First-principles data

Crystal & System & Theory & Remark & Result \\
\hline
substitutional Si on the Al site at the 180° domain wall lying in the (10$\bar{1}$0) plane of wurtzite AlN & the zigzag inversion boundary IDB*, at +4% biaxial strain across the polar axis, charge +1, one defect per 94 Å² of wall, wall moving held flat & r2SCAN+rVV10 & not checked against measurements; uncorrected for its images' field, which can attract the wall & barrier to the wall stepping through the defect in the more favourable direction 2.501 eV; E$_a$ for the wall step through the defect, harder direction 2.652 eV; overall energy barrier for the domain wall to pass the defect, easier direction 2.587 eV; ΔE$_{barrier}$ for the DW to pass the defect, overall, harder direction 2.652 eV \\
substitutional Ti on the Al site at the 180° domain wall lying in the (10$\bar{1}$0) plane of wurtzite AlN & the zigzag inversion boundary IDB*, charge +1, one defect per 93 Å² of wall, wall moving held flat & HSE06 on r2SCAN+rVV10 geometries & not checked against measurements; uncorrected for its images' field, which can attract the wall & barrier to the wall stepping through the defect in the more favourable direction 2.797 eV; E$_a$ for the wall step through the defect, harder direction 2.835 eV; overall energy barrier for the domain wall to pass the defect, easier direction 3.147 eV; ΔE$_{barrier}$ for the DW to pass the defect, overall, harder direction 3.192 eV \\
substitutional O on the N site at the 180° domain wall lying in the (21$\bar{3}$0) plane of wurtzite AlN & an IDB* with a kink every 2½ cells, whose step moves those kinks, at +2% biaxial strain across the polar axis, charge +1, one defect per 82 Å² of wall & HSE06 on r2SCAN+rVV10 geometries & not checked against measurements; uncorrected for its images' field, which can attract the wall & barrier to the wall stepping through the defect in the more favourable direction 0.673 eV; E$_a$ for the wall step through the defect, harder direction 0.674 eV; overall energy barrier for the domain wall to pass the defect, easier direction 0.948 eV; ΔE$_{barrier}$ for the DW to pass the defect, overall, harder direction 1.002 eV \\
vacant O site at the (21$\bar{3}$0)-oriented 180° domain wall in w-ZnO & an IDB* with a kink every 2½ cells, whose step moves those kinks, charge +2, one defect per 89 Å² of wall & LDA on r2SCAN+rVV10 geometries & not checked against measurements; uncorrected for its images' field, which can attract the wall & barrier to the wall stepping through the defect in the more favourable direction 0.168 eV; E$_a$ for the wall step through the defect, harder direction 0.172 eV; overall energy barrier for the domain wall to pass the defect, easier direction 0.781 eV; ΔE$_{barrier}$ for the DW to pass the defect, overall, harder direction 0.853 eV \\
Sn-for-Ti substitution at the (100) 180° domain wall of tetragonal BaTiO$_3$ & with a and b clamped to SrTiO3, charge 0, defect at (0.5, 0.5, 0.5) of the non-polar parent's cell, one defect per 65 Å² of wall, wall moving held flat & r2SCAN on r2SCAN+rVV10 geometries & not checked against measurements; the defect partly reverses its neighbours & barrier to the wall stepping through the defect in the more favourable direction 0.163 eV; E$_a$ for the wall step through the defect, harder direction 0.163 eV; overall energy barrier for the domain wall to pass the defect, easier direction 0.345 eV; ΔE$_{barrier}$ for the DW to pass the defect, overall, harder direction 0.345 eV \\
vacancy of O at the 180° domain wall on (11-20) in R3c LiNbO3 & the Y wall, charge +2, defect at (0.625, 0.875, 0.25) of the non-polar parent's rhombohedral cell, one defect per 82 Å² of wall & r2SCAN on r2SCAN+rVV10 geometries & not checked against measurements; uncorrected for its images' field, which can attract the wall & barrier to the wall stepping through the defect in the more favourable direction 0.157 eV; E$_a$ for the wall step through the defect, harder direction 0.302 eV; overall energy barrier for the domain wall to pass the defect, easier direction 0.403 eV; ΔE$_{barrier}$ for the DW to pass the defect, overall, harder direction 0.427 eV \\
Zr substituting for Hf at the 180° domain wall on (010) in ferroelectric orthorhombic (Pca2_1) HfO$_2$ & with the tetragonal pattern reversed and the polar layers in register, which is locally Pbca, at -2% biaxial strain across the polar axis, charge 0, defect at (0, 0, 0) of the non-polar parent's cell, one defect per 52 Å² of wall, wall moving with oxygen crossing the cation plane & LDA on r2SCAN+rVV10 geometries & not checked against measurements & barrier to the wall stepping through the defect in the more favourable direction 0.774 eV; E$_a$ for the wall step through the defect, harder direction 0.783 eV; overall energy barrier for the domain wall to pass the defect, easier direction 0.785 eV; ΔE$_{barrier}$ for the DW to pass the defect, overall, harder direction 0.785 eV; activation energy for motion of an equal area of pristine domain wall 0.775 eV \\
Hf substituting for Zr at the 180° domain wall on (110) in ferroelectric orthorhombic (Pca2_1) Hf$_{0.5}$Zr$_{0.5}$O$_2$ & with the tetragonal pattern reversed and the polar layers in register, cations ordered in planes that alternate along c, charge 0, defect at (0.5, 0, 0.5) of the non-polar parent's cell, one defect per 74 Å² of wall, wall moving with oxygen crossing the cation plane & HSE06 on r2SCAN+rVV10 geometries & not checked against measurements; depends on the cell's width & barrier to the wall stepping through the defect in the more favourable direction 0.257 eV; E$_a$ for the wall step through the defect, harder direction 0.283 eV; overall energy barrier for the domain wall to pass the defect, easier direction 0.301 eV; ΔE$_{barrier}$ for the DW to pass the defect, overall, harder direction 0.308 eV; activation energy for motion of an equal area of pristine domain wall 0.283 eV \\